crystal  symmetry  system  experiment  theory  remark  computed band gap [eV]
SiO<sub>2</sub> (silica)  C2  biaxially strained by -2.4% in the (010) plane, cell otherwise fixed  unstrained SiO2 (amorphous, fused silica): band gap = 9.0 eV (298 K)  evGW0@r²SCAN  -  9.3
PMCA CZTS  -  -  -  HSE06  -  1.2
FeRh3Al2  P4/mmm  +1.5% uniaxial strain along [100]  -  HISS  -  0.0
AgC<sub>2</sub>N<sub>3</sub> (silver dicyanamide)  Cmcm  -  -  DSH  -  5.7
Mg2CdZn2S5  I-4m2  -  -  HISS  -  3.9
ZnO (zinc oxide)  F-43m  -  band gap = 3.27 eV (zinc blende)  HSE06  -  2.2
Ti2IClBr4  Pm, No. 6  in the unit cell of Zr2IClBr4  -  r²SCAN+D3(BJ)  -  0.6
ZnTiF<sub>6</sub> (zinc hexafluorotitanate)  Fm-3m  -  -  PBEsol+U  -  4.9
CsTlAg<sub>2</sub>Br<sub>3</sub>Cl  P1  -  -  HSE06  -  3.9
GaPSSe<sub>3</sub>  P1  -  -  vdW-DF3-opt1  -  1.2
CuCl<sub>3</sub>  C2/m  under uniaxial strain of -1.2% in the [001] direction  -  HISS  -  1.9
TiNiCoAl  F-43m  -  -  PBEsol  -  0.0
Zr<sub>3</sub>S<sub>5</sub>Se  R3  -  -  DD-PBE0  -  1.4
InSe  C2/m  -4.5% uniaxial strain along [001], other dimensions held  unstrained InSe (γ): band gap = 1.25 eV (direct, bulk)  HSE06+D3  -  1.8
Pt4Pd6LiAu  I4/mmm  -  -  LDA  -  0.0
NaCaP  F-43m  -  -  PBEsol  -  1.8
Hf<sub>3</sub>Rh<sub>6</sub>Zn<sub>2</sub>Ga  Immm  -  -  AM05  -  0.0
HfSnO4  Cmmm  at 7.5 GPa  -  WC  -  2.6
CuBC4N4  P-43m  -4.5% uniaxial strain along [001]  -  BLYP  -  3.1
BaRhPO<sub>6</sub>  P312  -  -  PBEsol  -  0.0
LiNbO3-type zinc metagermanate  -  -  -  MS-PBEl  -  1.7
LiAlS<sub>2</sub> (lithium aluminum disulfide)  I-42d  -  -  HSE06  -  4.6
β-cristobalite-type germanium dioxide  I-42d  -  GeO2 (rutile, P42/mnm): band gap = 4.68 eV  r²SCAN-L  -  3.9
BaMg2Au  R3m  -  -  HSE06  -  0.0
La5P4As  Immm  -  -  r²SCAN+D3(BJ)-ATM  doubtful: the gap is so narrow that the bands may be crossed or inverted  0.1
Ca<sub>2</sub>Br<sub>3</sub>F  Pn-3m  -  -  HSE06  -  5.4
ordered Cd<sub>0.25</sub>Zn<sub>0.25</sub>Hg<sub>0.5</sub>S<sub>0.25</sub>Te<sub>0.75</sub>  Amm2  -0.8% (001) biaxial strain  -  B3PW91  -  1.0
BaSrHfS<sub>4</sub>  P2<sub>1</sub>/m  -  -  mBJ  -  3.4
GeSi<sub>5</sub>  I-4m2  -  -  HSE06  -  1.1
Cu2Sn2As3Sb  C2  -  -  HSE06  -  0.0
chalcopyrite-type zinc tin phosphide  -  at 1 GPa  ZnSnP2 (I-42d) at ambient pressure: band gap = 1.66 eV (298 K, direct)  PBEsol  -  0.9
Y<sub>2</sub>VFeO<sub>2</sub>Se<sub>4</sub>  C2/m  -  -  PBEsol+SOC  -  0.0